Simulation summary

wurtzite-type AlN, stress-free, single domain by r2SCAN -> piezoelectric constant d33 4.9 pm/V, piezoelectric constant d31 -2.0 pm/V, piezoelectric constant d15 -2.4 pm/V, piezoelectric constant d33,f of a clamped film (along c) 3.81 pm/V
β-silicon nitride, Ti substituting for Si next to a N monovacancy, charge -2, spin 1/2, on the N site with 3 Si at a mean 1.74 Å, about Cs symmetry, nucleus: Si with 4 N at 1.67 to 1.76 Å, 3.2 Å from the atom with the most spin, mean of 2 alike by r2SCAN on HSE06 geometries (remark: the isotropic part lacks core polarization) -> isotropic ²⁹Si hyperfine coupling a -5.56 MHz, axial ²⁹Si hyperfine coupling b (A∥ = a + 2b) -0.47 MHz
Ru$_2$B$_3$ (space group P6$_3$/mmc), r2SCAN structure by r2SCAN + Boltzmann transport with a constant mean free path (remark: this method missed its lab check; a component's sign depends on the scattering that is assumed) -> ordinary weak-field Hall coefficient at 295 K (negative if electron-like) (field along a) 3.85 ×10⁻¹⁰ m³/C, ordinary weak-field Hall coefficient at 295 K (negative if electron-like) (field along c) -1.14 ×10⁻¹⁰ m³/C, ordinary weak-field Hall coefficient at 295 K (negative if electron-like) (averaged over directions) 2.19 ×10⁻¹⁰ m³/C
filled skutterudite LaFe$_4$P$_{12}$, r2SCAN structure by HSE06 + Boltzmann transport with a constant mean free path (remark: the same calculation in r2SCAN missed its lab check) -> apparent carrier density from the size of the mean Hall coefficient at 295 K 2.79 ×10²² cm⁻³, Hall mobility at 295 K per nm of mean free path 0.509 cm²/(V s)
hydroxyl-covered (0001) face of alpha-Al$_2$O$_3$ bearing 15.3 bridged OH groups per square nanometre, C atom (in a molecule with no bond to the surface; bonded to 3 H and C) of intact adsorbed acetic acid, coverage 0.73 per nm² by HSE06 ΔSCF on r2SCAN+rVV10 geometries (remark: not checked against measurements) -> core-level C 1s binding-energy shift (relative to C bonded to 3 H and C in gaseous AcOH) -1.16 eV
(0001) surface of α-quartz (SiO$_2$) with 9.7 geminal silanol groups per nm², C atom (in a molecule with no bond to the surface; bonded to 3 H and N; one of 2 alike) of intact adsorbed HNMe2, coverage 0.70 per nm² by PBEsol ΔSCF on r2SCAN+rVV10 geometries (remark: its lab check passed, but had no case like this) -> core-level C 1s binding energy (from the vacuum level of the adsorbate-free surface, calibrated to one measured line) 292.28 eV
low-density a-InGaZnO$_4$ model with ρ = 5.53 g·cm⁻³, O atom (bonded to 1 In and 2 Zn at 1.84 to 2.11 Å), defect-free, quenched sample 3 by LAK on r2SCAN geometries (remark: such values missed their lab check; a learned potential made the glass) -> quadrupole coupling C_Q of ¹⁷O 3.97 MHz
one additional O atom incorporated in an amorphous WSi$_2$ matrix, in one cell, at the highest saddle of the easiest endless path, with nearby atoms Si 1.71, Si 1.77, Si 1.96, W 2.58 Å away by r2SCAN (remark: a learned potential made the glass; no mode is imaginary here, as the unstable one also moves the host) -> vibrational frequency of O in the fixed host (lowest of three modes) 147 cm⁻¹, vibrational frequency of O in the fixed host (middle of three modes) 373 cm⁻¹, vibrational frequency of O in the fixed host (highest of three modes) 652 cm⁻¹
Gd,Ti-codoped polar orthorhombic (Pca2_1) Hf$_{0.5}$Zr$_{0.5}$O$_2$ with Gd on 6.25% and Ti on 3.12% of the cation sites and compensating vacancies on 1.56% of the O sites, stress-free, one quasi-random Zr15Hf14Gd2TiO63 cell by r2SCAN+rVV10 (remark: not checked against measurements) -> lattice constant a 5.252 Å, lattice constant b 5.068 Å, lattice constant c 5.094 Å
iPrOH adsorbed on bare Ru(0001), coverage 0.99 per nm², intact by r2SCAN+rVV10 -> deformation energy of the surface 0.03 eV, deformation energy of the adsorbate 0.05 eV, interaction energy of the deformed adsorbate and surface -1.18 eV, nonlocal dispersion term of the adsorption energy -0.40 eV
Si–O bond cleavage in Si(OH)$_3$-OSi(OH)$_3$ (a cluster model of SiO$_2$) by HF$_2$⁻ in aqueous solution, 3 further explicit waters, etchant at 1 mol/L, associative path by DLPNO-CCSD(T)/CBS//B3LYP-D4 plus ωB97M-V/SMD solvation (remark: this method missed its lab check) -> Gibbs energy barrier at 25 °C (largest rise from the reactants or any minimum reached first) 51.6 kJ/mol, log10 of the Eyring rate per bond in s⁻¹ (25 °C, 1 mol/L of etchant) 3.8
gaseous TaEtCl⁺, triplet, rearranged, cation of: chloro(ethyl)tantalum by r2SCAN-D4//ωB97X-D3(BJ) (remark: the singlet is spin-contaminated, so the true gap is probably about twice this) -> electronic energy of the singlet relative to the triplet 0.15 eV
SiH(NMe2)3 adsorbed on bare W(110), coverage 0.88 per nm², intact by rev-vdW-DF2 (remark: the same calculation in r2SCAN+rVV10 missed its lab check; at best metastable, as a reacted form is lower in r2SCAN+rVV10) -> adsorption energy (negative if bound) -1.93 eV
electron-impact dissociative attachment of SnFCl gas forming SnF and Cl⁻ by ωB97M-V//ωB97X-D3(BJ) (remark: not checked against measurements) -> thermochemical threshold energy at 0 K 0.44 eV
Si(001)-(2×1) with first-layer atoms of Ge and all other surface sites capped by H, reaction AsHC(CH3)3* → AsH2* + CH2C(CH3)2(g) (β-hydride elimination; the group's β H atom goes to the As atom that bore the alkyl) at the two atoms of one dimer (Ge-AsHC(CH3)3 and Ge-H), 2.36 nm² cell by r2SCAN+rVV10 -> length of the new H-As bond in the product 1.52 Å
Ni(PF$_3$)$_4$* → Ni(PF$_3$)$_3$* + PF$_3$* on Al/Ni-terminated NiAl(110) by r2SCAN+rVV10//rev-vdW-DF2 (remark: the same calculation in rev-vdW-DF2 missed its lab check) -> activation barrier from the adsorbed reactant 1.52 eV, energy of the transition state relative to the gas-phase reactant 1.01 eV